Simulation summary

DFT (r2SCAN) run on SrRu2O6 (space group P-31m), neutral O vacancy (V_{O}), O-rich regime finished: formation energy = 3.2 eV